Formula	Space group	Theory	Electron band mass [m₀]
InRb3Br6	P2_1/c, no. 14	r2SCAN+rVV10	0.79
C18H14ClP	P-1, no. 2	r2SCAN+rVV10	4.30
Mg2SrBa3Te2O12	R3m, no. 160	DFT (r2SCAN)	0.39
CrO3	Amm2, no. 38	r2SCAN+rVV10	1.80
La2CaH8	Immm, no. 71	DFT (r2SCAN)	0.86
C14H32Br6P2Se	P-1, no. 2	r2SCAN+rVV10	2.70
Sr3(BO3)P	P63/mmc	DFT (r2SCAN)	0.38
ZnK3RbSb2	P6_3/mmc, no. 194	r2SCAN+rVV10	0.24